DFT results

At the PBE level, the AuCu₃Sn₄(010) surface in C2/m (4.3 Å film) shows an electron work function of 4.37 eV. At the r2SCAN level, the N₂NbTi(112̄0) surface in P3m1 (6.4 Å film) shows an electron work function of 3.42 eV.